Computed values

Task: estimate the DFT (PBEsol) result for the Mo interstitial in diamond cubic Si (at the global minimum of its migration energy profile) (remark: the same calculation in r2SCAN missed its lab check).
Answer: isotropic elastic dipole in charge state 0 (positive for lattice expansion) 0.7 eV

Task: estimate the ωB97M-V//r²SCAN+rVV10 result for the reaction O-H* + Ru(cymene)(chd) → O-Ru(cymene)(chd·H)* (Ru(cymene)(chd) = (1,3-cyclohexadiene)(p-cymene)ruthenium) at a full inhibitor layer of bis(dimethylamino)dimethylsilane (bound by SiMe2(NMe2)2 + H* → SiC4H12N* + C2H7N; 0.7 per nm²) on methylated a-SiO₂ slab modeling SiOCH, bearing 2.8 Si-CH₃ groups and 1.4 OH groups per nm² (supercell area of 1.45 nm²) (remark: not checked against measurements; one patch of a glass that a learned potential made; the slab may have a lower form).
Answer: ΔE, separated reactants → adsorbed products -0.63 eV

Q: What does scalar-relativistic MP2 give for an isolated pair of neutral F and Cu atoms (lowest electronic state found, head-on collision, by centre-of-mass energy) (remark: not checked against measurements)?
A: The internuclear separation at closest approach for E = 1 eV is 1.292 Å, the internuclear separation at closest approach for E = 3 eV is 1.250 Å, the internuclear separation at closest approach for E = 10 eV is 1.151 Å, the internuclear separation at closest approach for E = 30 eV is 1.000 Å, the internuclear separation at closest approach for E = 100 eV is 0.783 Å and the internuclear separation at closest approach for E = 300 eV is 0.580 Å.

Q: What does LAK on r²SCAN geometries give for an O atom (bonded to 2 In and 1 Ga at 1.83 to 2.18 Å) in amorphous InGaO_x (In/Ga = 3/1) (undefected host, quenched structure no. 3) (remark: such values missed their lab check; a learned potential made the glass)?
A: The nuclear quadrupole coupling constant C_Q of ¹⁷O is 5.74 MHz.

Q: What does ωB97M-V//ωB97X-D3(BJ) give for the O⁻ + NH₂⁺ ion-pair channel of gas-phase H₂NO under electron impact (remark: not checked against measurements)?
A: The thermochemical reaction threshold ΔE(0 K) is 13.55 eV.

Task: estimate the hybrid DFT (HSE06) result for oxygen vacancy in amorphous InGaZnO₄ (cooling rate 3 K/ps) (168-atom cell, configuration 7) (remark: a learned potential made the glass; not checked against measurements; the RPA puts such levels lower in energy).
Answer: E_C − ε(+2/0) with each charge state at its lowest-energy site 0.15 eV

Task: estimate the r²SCAN+rVV10 result for a free-standing (101) film of 8 cation layers cut from polar orthorhombic (Pca21) HfO2 (polar axis c, 1×2 cell, with 1 × (F⁻ added on the positive face and O replaced by F on the negative face) per 73 Å² cell) (remark: not checked against measurements).
Answer: interlayer separation Δz between cation planes 1 and 2 (plane 1 at the positive polar surface) 1.516 Å, interlayer separation Δz between cation planes 2 and 3 (plane 1 at the positive polar surface) 1.945 Å, interlayer separation Δz between cation planes 3 and 4 (plane 1 at the positive polar surface) 1.810 Å, interlayer separation Δz between cation planes 4 and 5 (plane 1 at the positive polar surface) 1.827 Å, interlayer separation Δz between cation planes 5 and 6 (plane 1 at the positive polar surface) 1.802 Å and interlayer separation Δz between cation planes 6 and 7 (plane 1 at the positive polar surface) 1.933 Å

Task: estimate the DFT (PBEsol) result for Ni-doped monoclinic HfO₂ (P21/c) with Ni on 9.38% of cation sites and charge-compensating vacancies on 4.69% of O sites (relaxed lattice parameters and positions (zero stress), one Hf₂₉Ni₃O₆₁ SQS, no configurational averaging) (remark: the gap is narrow, which makes responses unsure; an electronic state is unsure).
Answer: mean static dielectric constant at fixed strain 17.5, ε_min^S (static, smallest principal value) 15.3, ε_2^S (static, ε_1^S ≤ ε_2^S ≤ ε_3^S, principal values) 18.3 and maximum principal static dielectric constant, strain-clamped 18.8

Task: estimate the r²SCAN with semicore states result for the 99 O atoms in amorphous 2:1:1 indium-gallium-zinc oxide (undefected host, quenched structure no. 2) (remark: such values missed their lab check; a learned potential made the glass).
Answer: mean absolute ¹⁷O quadrupolar coupling constant C_Q over all sites 3.32 MHz, average absolute ¹⁷O NQCC (C_Q) across the 42 sites bonded to 3 metal cations 4.53 MHz and average absolute ¹⁷O NQCC (C_Q) across the 57 sites bonded to 4 metal cations 2.43 MHz

Q: What does transition-state theory on r²SCAN+rVV10 give for a single Ir adatom on Ir(111) with 25% of the surface-layer atoms replaced by Ta (remark: not checked against measurements; the program warned about an electronic state; the added element's arrangement is assumed)?
A: The k_hop per path along the easiest direction (T = 25 °C) is 190 s⁻¹, the k_hop per path along the easiest direction (T = 100 °C) is 21000 s⁻¹, the k_hop per path along the easiest direction (T = 250 °C) is 4.4e+06 s⁻¹ and the k_hop per path along the easiest direction (T = 400 °C) is 8.6e+07 s⁻¹.

Task: estimate the r²SCAN+rVV10 result for the reaction Ta-O + H2O → Ta-OH + H-O of one molecule with one Ta-O bond in amorphous phase of Ta₂O₅ (for one representative 1.81 Å Ta–O bond, attacked Ta coordinated by 5 O, leaving O by 2 Ta, Ta–O–Ta angle 141°) (remark: a learned potential made the glass; other bonds change too).
Answer: zero-point contribution to the precursor-state energy (referenced to the gas-phase molecule and pristine glass) 0.14 eV

Task: estimate the RPBE on r²SCAN geometries result for substitutional Co on the Ag site at the (111) intrinsic stacking fault in Ag [Fm-3m] (remark: not checked against measurements).
Answer: E_seg at the site nearest the fault plane, negative for binding 0.065 eV and E_seg at the most stable site near the fault, negative for binding 0.001 eV

Task: estimate the transition-state theory on rev-vdW-DF2//r²SCAN+rVV10 (no better than guessing on published processes) result for the initial uptake of dichlorobis(cyclopentadienyl)hafnium after the inhibitor acetylacetone (enol) (100 Pa; a layer with a one-molecule gap in each cell wherever it stays) on clean copper (111) versus OH-terminated amorphous HfO₂ (6.7 OH/nm²) (p_precursor = 10 Pa) (remark: this method missed its lab check on sticking probabilities; first steps on ideal surfaces, not a film's selectivity; one patch of a glass that a learned potential made; the limits are for a further step that takes 1 s or no time; this approach missed its lab check on selectivity; uptake on Cu(111) is rough; uptake on HfO2 may be too low).
Answer: lower limit of the common logarithm of the Cu(111)-to-HfO₂ uptake-rate ratio at 150 °C 2.2, lower limit of the common logarithm of the Cu(111)-to-HfO₂ uptake-rate ratio at 250 °C 0.1, upper limit of the common logarithm of the uptake rate on Cu(111) divided by that on HfO₂, 150 °C 16.1 and upper limit of the common logarithm of the uptake rate on Cu(111) divided by that on HfO₂, 250 °C 15.4

Q: What does ωB97M-V//ωB97X-D3(BJ) give for gaseous Co(NMe2)2 (name: bis(dimethylamido)cobalt) (remark: not checked against measurements; not a one-electron transition, so may not be a spectrum's first strong band)?
A: The vertical electron affinity (VEA) is 1.02 eV and the vertical electron detachment energy of the anion is 1.18 eV.

Task: estimate the DFT (r2SCAN) result for Ga on Ge's site in diamond-cubic Ge [Fd-3m] (charge -1).
Answer: Ga off-centering distance d_off 0.00 Å

Q: What does r²SCAN+rVV10 give for the reaction OH* + BuSH → SBu* + H2O (BuSH = butanethiol) on TiN(111), with a full layer of O in the places of the next N, and H on one O in three (0.93 nm² cell)?
A: The ZPE(TS) − ZPE(separated reactants) is 0.10 eV.

Q: What does DD-RSH-CAM give for a Sb substitutional on Ti in rutile (TiO₂)?
A: The nearest-neighbour Sb–O distance, charge state +1 is 1.96 Å, the Sb off-site displacement, q = +1 is 0.00 Å, the nearest-neighbour Sb–O distance, charge state 0 is 1.95 Å and the Sb off-site displacement, q = 0 is 0.03 Å.

Q: What does PBEsol ΔSCF on r²SCAN+rVV10 geometries give for a Mo atom (in Cl2HMoO; bonded to O, H and 2 Cl, and to Ge of the surface) of reacted MoO2Cl2 (split into Cl2HMoO (with H from the slab, on Ge) and O (on Si)) on hydrogen-passivated Si₀.₅Ge₀.₅(100)-2×1 surface (one H on each dimer atom) (0.82 nm⁻² coverage) (remark: not checked against measurements; one random arrangement of the alloy; other products may be lower; less sure, as electrons probably drifted into a level that the hole pulls down; less sure for a transition metal in a compound)?
A: The Mo 3d5/2 binding energy shift with respect to Mo bound to 2 O and 2 Cl atoms in gaseous MoO₂Cl₂ is -4.35 eV.

Task: estimate the scalar-relativistic LDA result for an isolated H⁰–Mo⁰ atom pair (lowest electronic state obtained, classical binary collision, repulsive part of the potential only, energy in the centre-of-mass frame) (remark: not checked against measurements).
Answer: cross section for momentum transfer at an energy of 100 eV 1.09 Å², cross section for momentum transfer at an energy of 300 eV 0.511 Å², cross section for momentum transfer at an energy of 1000 eV 0.172 Å² and cross section for momentum transfer at an energy of 3000 eV 0.0543 Å²

Q: What does LAK on r²SCAN geometries give for an O atom (bonded to 2 In, 1 Ga and 1 Zn; 3.56 Å from the defect) at an O vacancy (charge 0; the missing O was bonded to 1 In and 2 Ga; nearest metals Ga at 1.3 Å, Ga at 1.6 Å, In at 2.2 Å, In at 3.4 Å and Ga at 3.4 Å) in amorphous 1:4:1 indium-gallium-zinc oxide (remark: such values missed their lab check; a learned potential made the glass)?
A: The nuclear quadrupole coupling constant C_Q of ¹⁷O is -3.05 MHz.

Q: What does DFT (PBEsol) give for adsorbed atomic Cl on the (0001) surface of Ru [P63/mmc] (unreconstructed, with the A step (close-packed, with a square microfacet), on the vicinal (01-19) surface with terraces 10.5 Å wide on average, between A and B steps in turn, one Cl per 8.1 Å of step, with Cl at the step, in an hcp hollow, bonded to 2 Ru of the step's edge and 1 Ru of the terrace) (remark: not checked against measurements; on a coarse k-mesh; may be a saddle)?
A: The relative energy ΔE with respect to the preferred site at the step is 0.18 eV.

Q: What does r²SCAN with HSE06 band edges give for a Pd substitutional on Al in w-AlN (at the chemical-potential limit giving the lowest formation energy, Δμ(Pd) = -0.13 eV, Δμ(Al) = -2.23 eV (elemental references)) (remark: the defect may not keep this charge in a larger cell; an unsure finite-size correction; not checked against measurements)?
A: The defect formation energy ΔH_D,q (q = +3, E_F = E_V) is 3.50 eV.

Q: What does ωB97M-V//ωB97X-D3(BJ) give for Mo⁻ formation from gaseous Mo(PF₃) by electron attachment with loss of neutral PF₃ (remark: not checked against measurements; a ground state's spin is unsure)?
A: The thermochemical reaction threshold ΔE(0 K) is -0.57 eV.

Q: What does RPBE//rev-vdW-DF2 give for gamma-brass (Cu₅Zn₈) (remark: not checked against measurements)?
A: The formation enthalpy is -0.1 eV atom⁻¹.
As measured, it has a formation enthalpy of -158 kJ/mol (298 K).